{"compound": "AgAlSb4O12", "space_group": "P2/m, No. 10", "method": "r²SCAN+D3(BJ)", "remark": "doubtful", "average DOS within approximately ±0.4 eV of the Fermi level [states/eV per atom]": 0.053}
{"compound": "Ti4Co7Ge6", "space_group": "Im-3m, No. 229", "system": "neutral cobalt antisite on the titanium site, 34-site supercell", "method": "DFT-PBE", "average DOS within approximately ±0.4 eV of the Fermi level [states/eV per atom]": 0.727, "spin polarization near the Fermi level [%]": -6.32, "total spin moment per cell [μB]": 2.474, "highest spin moment of any atom [μB]": 1.554}
{"compound": "NbVSn2O8", "space_group": "Immm, No. 71", "method": "DFT-PBEsol", "average DOS within approximately ±0.4 eV of the Fermi level [states/eV per atom]": 0.269, "spin polarization near the Fermi level [%]": 69.87, "highest spin moment of any atom [μB]": 1.680}
{"compound": "MoOSe", "space_group": "P213, No. 198", "method": "PBE+D2", "remark": "doubtful: the average over energy may be far from the value at the Fermi level itself, and can even change the other way", "average DOS within approximately ±0.4 eV of the Fermi level [states/eV per atom]": 0.865}
{"compound": "Nb3W", "space_group": "Fm-3m, No. 225", "method": "WC", "average DOS within approximately ±0.4 eV of the Fermi level [states/eV per atom]": 1.038}
{"compound": "Ta3WC4", "space_group": "Pm-3m, No. 221", "method": "DFT (r2SCAN)", "remark": "doubtful", "average DOS within approximately ±0.4 eV of the Fermi level [states/eV per atom]": 0.350}
{"compound": "LuAu2In", "space_group": "Fm-3m, No. 225", "system": "substitutional silver impurity at the gold site, substitution level 1/16", "method": "DFT-PBE", "average DOS within approximately ±0.4 eV of the Fermi level [states/eV per atom]": 0.370}
{"compound": "HfTa3C4", "space_group": "Pm-3m, No. 221", "method": "DFT (LDA)", "remark": "doubtful", "average DOS within approximately ±0.4 eV of the Fermi level [states/eV per atom]": 0.315}
{"compound": "In4CN3", "space_group": "Pm-3m, No. 221", "system": "substitutional arsenic impurity at the carbon site, substitution level 1/4", "method": "PBE+D3", "average DOS within approximately ±0.4 eV of the Fermi level [states/eV per atom]": 0.302}
{"compound": "Mo3B2", "space_group": "P4/mbm, No. 127", "method": "DFT (r2SCAN)", "average DOS within approximately ±0.4 eV of the Fermi level [states/eV per atom]": 0.494}
{"compound": "BaTaO3", "space_group": "Pm-3m, No. 221", "method": "DFT (LDA)", "average DOS within approximately ±0.4 eV of the Fermi level [states/eV per atom]": 0.218}
{"compound": "δ-tungsten mononitride", "space_group": "P-6m2, No. 187", "system": "neutral vacant nitrogen site, 36-site supercell", "method": "DFT-PBE", "average DOS within approximately ±0.4 eV of the Fermi level [states/eV per atom]": 0.478}
{"compound": "Pt2GeSi", "space_group": "Pmc21, No. 26", "method": "DFT-PBEsol", "average DOS within approximately ±0.4 eV of the Fermi level [states/eV per atom]": 0.253}
{"compound": "HfZrN2", "space_group": "P-6m2, No. 187", "method": "DFT (LDA)", "average DOS within approximately ±0.4 eV of the Fermi level [states/eV per atom]": 0.243}
{"compound": "Ca2In", "space_group": "Pnma, No. 62", "method": "DFT-PBEsol", "average DOS within approximately ±0.4 eV of the Fermi level [states/eV per atom]": 0.785}
{"compound": "ZrSi2", "space_group": "Cmcm", "system": "Ge substituting for Si (next to 4 Si and 4 Zr), 5% Ge", "method": "DFT-PBE", "average DOS within approximately ±0.4 eV of the Fermi level [states/eV per atom]": 0.258}
{"compound": "PdNiZn2", "space_group": "Pmmm, No. 47", "system": "substitutional gold impurity at the palladium site, substitution level 1/8", "method": "DFT-PBE", "average DOS within approximately ±0.4 eV of the Fermi level [states/eV per atom]": 0.330}
{"compound": "WMoN2", "space_group": "P3m1, No. 156", "method": "r²SCAN+SOC", "average DOS within approximately ±0.4 eV of the Fermi level [states/eV per atom]": 0.626}
{"compound": "WTiSiGe", "space_group": "Pmm2, No. 25", "method": "WC", "average DOS within approximately ±0.4 eV of the Fermi level [states/eV per atom]": 0.465}
{"compound": "Ga3PAsSb", "space_group": "P3m1, No. 156", "system": "substitutional zinc impurity at the gallium site (next to 1 As and 3 Sb), substitution level 1/12", "method": "DFT (LDA)", "average DOS within approximately ±0.4 eV of the Fermi level [states/eV per atom]": 0.088}
{"compound": "WMo2C3", "space_group": "P-6m2, No. 187", "system": "substitutional niobium impurity at the molybdenum site, 12.5% Nb substitution", "method": "DFT-PBEsol", "average DOS within approximately ±0.4 eV of the Fermi level [states/eV per atom]": 0.250}
{"compound": "InGaSb2", "space_group": "R3m, No. 160", "method": "DFT (r2SCAN)", "average DOS within approximately ±0.4 eV of the Fermi level [states/eV per atom]": 0.039}
{"compound": "NbReSi", "space_group": "P-62m", "system": "Hf substituting for Nb, 16.7% Hf", "method": "r²SCAN+rVV10", "average DOS within approximately ±0.4 eV of the Fermi level [states/eV per atom]": 0.471}
{"compound": "Sc2Ta2Al3", "space_group": "Cmmm, No. 65", "method": "optB88-vdW", "average DOS within approximately ±0.4 eV of the Fermi level [states/eV per atom]": 0.554}